Q: What does GAM give for titanium at the indium position in CuAu-type copper indium sulfide (1 in every 8 substituted)?
A: The M_tot per cell is 1.002 μ_B and the largest single-site spin moment (m_max) is 0.873 μ_B.

Q: What does vdW-DF give for a neutral Mg vacancy (site 1 of 2) in Mg2CdZn4O7 (Cm) (28-atom cell)?
A: The M_tot per cell is 2 μ_B and the largest single-site spin moment (m_max) is 0.440 μ_B.

Q: What does DFT-PBEsol give for lead at the sodium position in LiNaS (P4/nmm, tetragonal) (doped with 25% lead) (remark: doubtful: the moment doesn't fit the electron count, so bands are partly filled on this k-mesh)?
A: The M_tot per cell is 0.767 μ_B and the largest single-site spin moment (m_max) is 0.240 μ_B.

Q: What does DFT-PBEsol give for a neutral native fluorine interstitial in F5NiSc (C2/c, monoclinic) (calculated in a cell of 28 atoms) (remark: not the ground state)?
A: The M_tot per cell is 9 μ_B and the largest single-site spin moment (m_max) is 1.868 μ_B.

Q: What does DFT (r2SCAN) give for a neutral missing uranium atom in UOTe (uranium oxytelluride) (P4/nmm, tetragonal) (calculated in a cell of 24 atoms)?
A: The M_tot per cell is 10.58 μ_B and the largest single-site spin moment (m_max) is 1.784 μ_B.

Task: estimate the rMS-RPBEl result for a neutral missing nitrogen atom in Al2In2NP3 (P3m1, trigonal) (calculated in a cell of 32 atoms) (remark: doubtful: the moment doesn't fit the electron count, so bands are partly filled on this k-mesh).
Answer: M_tot per cell 0.786 μ_B and largest single-site spin moment (m_max) 0.065 μ_B

Q: What does DFT-PBEsol give for arsenic at the sulfur position in CdHg2SSe2 (Cm, monoclinic) (1 in every 6 substituted) (remark: doubtful)?
A: The M_tot per cell is 0.420 μ_B and the largest single-site spin moment (m_max) is 0.075 μ_B.

Q: What does DFT (r2SCAN) give for lead at the silver position in AgFeS2 (silver iron sulfide) (I-42d, tetragonal) (1 in every 16 substituted) (remark: doubtful: the moment doesn't fit the electron count, so bands are partly filled on this k-mesh)?
A: The M_tot per cell is 0.747 μ_B and the largest single-site spin moment (m_max) is 3.479 μ_B.

Task: estimate the r2SCAN+rVV10 result for Sn substituting for Ru in Ba2LaRuO6 (R-3) (1 in 4) (remark: not the ground state).
Answer: M_tot per cell 8 μ_B and largest single-site spin moment (m_max) 1.615 μ_B

Task: estimate the DFT (r2SCAN) result for manganese at the zirconium position in monoclinic zirconia (P2_1/c, monoclinic) (1 in every 8 substituted).
Answer: M_tot per cell 3 μ_B and largest single-site spin moment (m_max) 2.651 μ_B

Task: estimate the DFT-PBEsol result for silicon at the arsenic position in xenotime-type scandium arsenate (doped with 25% silicon).
Answer: M_tot per cell 1 μ_B and largest single-site spin moment (m_max) 0.157 μ_B

Q: What does r2SCAN+D3(BJ) give for a neutral missing fluorine atom (4-fold site) in F3KLi2 (I4/mmm, tetragonal) (calculated in a cell of 54 atoms)?
A: The M_tot per cell is 1 μ_B and the largest single-site spin moment (m_max) is 0.019 μ_B.

Task: estimate the DFT (r2SCAN) result for tellurium at the boron position in AgBC4N4 (silver tetracyanoborate) (P-43m, cubic) (1 in every 4 substituted) (remark: doubtful: the cell isn't fully relaxed).
Answer: M_tot per cell 1 μ_B and largest single-site spin moment (m_max) 0.209 μ_B

Q: What does PBEsol+SOC give for tantalum at the titanium position in pyrochlore gadolinium titanate (1 in every 8 substituted) (remark: doubtful)?
A: The M_tot per cell is 54.84 μ_B, the largest single-site spin moment (m_max) is 6.707 μ_B and the largest orbital moment magnitude on any atom is 0.079 μ_B.

Task: estimate the vdW-DF2 result for bromine at the sulfur position in BCuSSe (Cc, monoclinic) (1 in every 10 substituted).
Answer: M_tot per cell 1 μ_B and largest single-site spin moment (m_max) 0.304 μ_B

Q: What does DFT (LDA) give for palladium at the lithium position in LiO8Sb3 (P2_1/c, monoclinic) (1 in every 4 substituted) (remark: doubtful: the moment doesn't fit the electron count, so bands are partly filled on this k-mesh)?
A: The M_tot per cell is 1.766 μ_B and the largest single-site spin moment (m_max) is 1.122 μ_B.

Q: What does rev-vdW-DF2 give for the neutral hydrogen interstitial in Br4CdMn (R-3m, rhombohedral) (calculated in a cell of 24 atoms)?
A: The M_tot per cell is 19 μ_B and the largest single-site spin moment (m_max) is 4.416 μ_B.

Q: What does SCAN+rVV10 give for C substituting for N (next to 4 In) in In4GaN5 (I-4) (1 in 15) (remark: doubtful: the moment doesn't fit the electron count, so bands are partly filled on this k-mesh)?
A: The M_tot per cell is 0.854 μ_B and the largest single-site spin moment (m_max) is 0.208 μ_B.

Q: What does DFT (LDA) give for P substituting for Se (site 2 of 5) in a sheet of W2Mo3Se10 (1 in 20)?
A: The M_tot per cell is 0.980 μ_B and the largest single-site spin moment (m_max) is 0.374 μ_B.

Q: What does hybrid DFT (HSE06) give for the neutral argon interstitial in HfI6Ti (P-31m, trigonal) (calculated in a cell of 24 atoms) (remark: doubtful: the cells may differ in a second way, such as a distortion that only some of them made, so their differences needn't come from the stated change)?
A: The M_tot per cell is 6 μ_B and the largest single-site spin moment (m_max) is 1.560 μ_B.

Task: estimate the DFT (r2SCAN) result for titanium at the iridium position in BaH6IrNa (F-43m, cubic) (1 in every 4 substituted).
Answer: M_tot per cell 0.999 μ_B and largest single-site spin moment (m_max) 0.756 μ_B

Q: What does r2SCAN+rVV10 give for a neutral native silicon interstitial in Si4Sn (Imma, orthorhombic) (calculated in a cell of 50 atoms) (remark: doubtful)?
A: The M_tot per cell is 0.492 μ_B and the largest single-site spin moment (m_max) is 0.098 μ_B.

Q: What does DFT (r2SCAN) give for a neutral O interstitial in BaMnS2O8 (P321) (36-atom cell)?
A: The M_tot per cell is 15 μ_B and the largest single-site spin moment (m_max) is 4.388 μ_B.

Q: What does DFT-PBEsol give for a neutral missing indium atom (site 5 of 7) in AsGaIn7Sb7 (P1, triclinic) (calculated in a cell of 48 atoms) (remark: doubtful: the moment doesn't fit the electron count, so bands are partly filled on this k-mesh)?
A: The M_tot per cell is 0.536 μ_B and the largest single-site spin moment (m_max) is 0.057 μ_B.